| Crystal | Symmetry | System | Theory | Remark | Effective plasma frequency ω_p from the DMFT optical spectral weight below 0.5 eV [eV] |
|---|---|---|---|---|---|
| monoclinic Ti₂VO₄ | C2/c | double counting: following, bands: r2scan, kelvin: 600, wavelength: 633 | r²SCAN+DMFT at 600 K with no U on the anions, paramagnetic, from the conductivity under 0.5 eV | as a metal, which may be false | 2.25 |
| rhombohedral In₃VO₆ | R-3 | - | r²SCAN+DMFT at 600 K with no U on the anions, paramagnetic, from the conductivity under 0.5 eV | as a metal, which may be false | 0.68 |
| LaMnFeSi2 | I-4m2 | - | r²SCAN+DMFT at 600 K with a fixed double counting, paramagnetic, from the conductivity under 0.5 eV | - | 3.16 |
| MnFeSi2 | Fm-3m | - | r²SCAN+DMFT at 600 K with a fixed double counting, paramagnetic, from the conductivity under 0.5 eV | - | 5.01 |
| InIrO4 | P2/c | double counting: following, bands: r2scan, kelvin: 600, wavelength: 633 | r²SCAN+DMFT at 600 K with no U on the anions, paramagnetic, from the conductivity under 0.5 eV | - | 3.05 |
| RbLaFe4As4 | P4/mmm | - | r²SCAN+DMFT at 600 K with no U on the anions and a fixed double counting, paramagnetic, from the conductivity under 0.5 eV | - | 2.76 |
| rock salt CoH | - | - | r²SCAN+DMFT at 600 K with a fixed double counting, paramagnetic, from the conductivity under 0.5 eV | - | 4.52 |
| full-Heusler Co₂TiSi | - | - | r²SCAN+DMFT at 600 K with a fixed double counting, paramagnetic, from the conductivity under 0.5 eV | - | 3.24 |
| hexagonal Mg₂Mn₃Al | P6₃/mmc | double counting: fixed, bands: r2scan, kelvin: 600, wavelength: 5000 | r²SCAN+DMFT at 600 K with a fixed double counting, paramagnetic, from the conductivity under 0.5 eV | - | 3.95 |
| MAB phase Mn₂AlB₂ | - | - | r²SCAN+DMFT at 600 K with a fixed double counting, paramagnetic, from the conductivity under 0.5 eV | - | 2.66 |
| FeGa | P4/mmm | - | r²SCAN+DMFT at 600 K with a fixed double counting, paramagnetic, from the conductivity under 0.5 eV | - | 4.08 |
| MnCoB3 | Cmcm | - | r²SCAN+DMFT at 600 K with a fixed double counting, paramagnetic, from the conductivity under 0.5 eV | - | 3.80 |